Simulation summary

Calculations on an O atom (bonded to 4 In; 2.75 Å from the defect) at an O vacancy (charge 0; the missing O was bonded to 4 In; nearest metals In at 1.8 Å, In at 2.0 Å, In at 2.4 Å, In at 2.7 Å and In at 3.9 Å) in amorphous In-Ga-Zn-O (In:Ga:Zn = 10:1:1) with r2SCAN meta-GGA (remark: such values missed their lab check; a learned potential made the glass) yield a ¹⁷O quadrupolar coupling constant C_Q of 3.71 MHz and a quadrupolar asymmetry parameter ηQ of 0.50.

Calculations on an In substitutional on C in Si2CN4 (Aea2, no. 41) with HSE06 hybrid DFT (remark: the carriers may be the host's own; a charge may not be stable; a further charge may be stable; not checked against measurements) yield a lowest value of q among the stable charge states of -3 e.